PET-OMAD-S (machine-learned potential) gives B6AsN5 (space group P31m) a bulk modulus K of 283 GPa.
HSE06 predicts that TaAu3SSe3 (space group R3m) has a calculated bandgap energy of 1.24 eV.
LDA predicts that TlRb4Br5 (space group I4) has a calculated bandgap energy of 3.54 eV.
MACE-MPA-0 (machine-learned potential) predicts that Ag3CuGe2S4Te2 (space group P1) has a ΔH_f of -0.21 eV atom⁻¹.
PBEsol predicts that Mg3ZnS3Te (space group R3m) (on the lattice of Cd3ZnS3Te) has a calculated minimum direct band gap of 1.652 eV.
BEEF-vdW gives ordered YTe0.5Se0.5 (space group R3m) (+1.5% uniaxial strain along [11-20], other dimensions held) (remark: doubtful) a Fermi velocity averaged over the Fermi surface of 2.682 10⁵ m/s.
HSE06 gives CaGe2Ir2 (space group I4/mmm) a calculated bandgap energy of 0.00 eV.
r²SCAN predicts that Ta2Cr2C3 (space group C2/m) (+2% biaxial strain in the (010) plane) has a frequency of the lowest Γ-point optical mode (negative values denote imaginary frequencies) of 118.5 1/cm.
LDA gives AlZnScO4 (space group R3m) (-2.4% uniaxial strain along [0001]) a volume per atom of 10.4 Å^3/atom.
PBEsol predicts that W6Ti (space group R-3m) has a volume per atom of 15.6 Å^3/atom.
r2SCAN-L gives Ge2PtSe3S3 (space group Cm) (remark: doubtful: it includes the strain energy of another functional's geometry) an alloy formation enthalpy from the C2/m parent compounds Ge2PtS6 and Ge2PtSe6 of 14.98 meV atom⁻¹.
r²SCAN gives AlGa2BP4 (space group Amm2) a lattice parameter a of 3.697 Å, a b-axis lattice constant of 7.440 Å, a unit cell dimension c of 10.52 Å, a crystal density of 3.456 g/cc and a ⟨d_NN⟩ of 2.180 Å.
PBEsol+D3(BJ) gives Zn2BeMgO4 (space group I-42m) a calculated bandgap energy of 2.14 eV.
MACE-MPA-0 (machine-learned potential) gives NbVCo2Sb2 (space group P-4m2) a bulk modulus K of 151 GPa.
HSEsol gives GaTiSc2 (space group P4/mmm) a frequency of the lowest Γ-point optical mode (negative values denote imaginary frequencies) of 155.8 1/cm.
LDA predicts that Tl3TeI (space group C2/m) has a m_e* of 0.24 mₑ.
HSE06 predicts that Si2SnGe (space group Cc) (-1% uniaxial strain along [001]) has a maximum first-shell Ge–neighbour separation r_max of 2.631 Å and a mean strain normal to the load axis of 0.210 %.
rVV10 gives Te5Se3O18 (space group R3) (remark: doubtful) a hole eff. mass (directional harmonic avg.) of 2.600 mₑ.
MACE-MPA-0 (machine-learned potential) gives AgRhMg4 (space group P4/mmm) a ΔH_f of -0.30 eV atom⁻¹.
GW (G0W0 from LDA) predicts that rock-salt SrSe (space group Fm-3m) has a calculated minimum direct band gap of 3.865 eV. Experiment gives it a smallest direct gap of 4.47 eV (NaCl type, single crystal, 2 K, direct gap at X point).
MACE-MPA-0 (machine-learned potential) gives ordered In0.25Ga0.75P0.5As0.5 (space group R3m) (+2.25% shear strain between [0001] and [1-100]) a frequency of the lowest Γ-point optical mode (negative values denote imaginary frequencies) of 43.56 1/cm.
optB88-vdW predicts that AlHfZr6 (space group P-6m2) has a frequency of the lowest Γ-point optical mode (negative values denote imaginary frequencies) of 69.54 1/cm.
HSE06+D3 predicts that TiP2O6F2 (space group P-3m1) (+1.5% biaxial strain in the (0001) plane) has a volume per atom of 13.0 Å^3/atom.
r²SCAN gives ZnCd2S2Te (space group Imm2) (remark: doubtful) a hole eff. mass (directional harmonic avg.) of 0.298 mₑ.
TM predicts that trimanganese silicide (space group Pm-3n) has a DOS within ~0.2 eV of E_F of 1.320 states/eV per atom, a spin polarization near E_F of 42.92 % and a maximum local spin moment of 0.735 Bohr magnetons. When Mn3Si (Heusler type, Fm-3m) is measured, the ordered moment is 0.2 μB (for Mn, Mn II site, approximate).
r²SCAN gives PtK2Se2 (space group Immm) (+1.5% shear strain between [100] and [010]) a frequency of the lowest Γ-point optical mode (negative values denote imaginary frequencies) of 65.42 1/cm, an orientationally averaged electronic relative permittivity ε_r,∞ of 5.506 and an isotropically averaged refractive index n(λ → ∞) of 2.346.
MACE-MPA-0 (machine-learned potential) predicts that LuH2O2Cl (space group P2_1/m) (remark: without LO-TO splitting) has a highest Γ-point phonon frequency of 3516 1/cm.
PET-MAD-S 1.6 (machine-learned potential) gives HfRb2Br6 (space group I4/m) a ΔH_f of -2.00 eV atom⁻¹.
PET-OMat-S (machine-learned potential) gives AlAgV4C2 (space group P-6m2) a frequency of the lowest Γ-point optical mode (negative values denote imaginary frequencies) of 71.69 1/cm.
optB86b-vdW gives PbSiGe6 (space group I-4) (+1% biaxial strain in the (001) plane) a volume per atom of 25.6 Å^3/atom.
PBEsol predicts that Mg2BaCs2S4 (space group C2/m) has a volume per atom of 30.6 Å^3/atom.
PBEsol predicts that Tl2HSeBr (space group P2_1/m) (+1.2% biaxial strain in the (001) plane) has an energy difference ΔE with respect to the unstrained lattice of 0.492 meV atom⁻¹ and a direction-averaged in-plane stress σ_ip (positive for tension) of 0.246 GPa.